First-principles data

| Compound | System | Functional | Remark | Result |
|---|---|---|---|---|
| surface-bound atomic chlorine on ruthenium (101̄0) | 1.4 Cl/nm², most stable site | RPBE on rescaled rev-vdW-DF2 geometries | the same calculation in rev-vdW-DF2 missed its lab check on pure metals | adsorption energy (Cl taken from gaseous HCl minus ½ H2, negative if exothermic) -1.26 eV |
| one CH₄ molecule on free-standing monolayer h-BN with a pyrene-shaped 16-atom pore (four fused rings) whose 10 edge atoms are each terminated by one H | two-sided asymmetry of the relaxed defect, with one side defined as upper | rev-vdW-DF2 on r2SCAN+rVV10 geometries | r2SCAN+rVV10 missed its lab check on the few such cases measured | adsorption energy (in its physisorption well on the way in from above, negative if bound) -0.161 eV |
| one N2 molecule on free-standing monolayer 1H-MoS2 with two S vacancies, one in each face and as close as they can be | - | HSE06-D3(BJ) on r2SCAN+rVV10 geometries | r2SCAN+rVV10 missed its lab check on the few such cases measured; the molecule can also react with the sheet | adsorption energy (in its physisorption well, negative if bound) -0.202 eV |
| one NO molecule on free-standing graphene with a six-atom hole (one ring) whose 6 rim atoms are replaced by N | - | r2SCAN+rVV10 | r2SCAN+rVV10 missed its lab check on the few such cases measured; may not be converged | adsorption energy (in its physisorption well, negative if bound) -0.420 eV |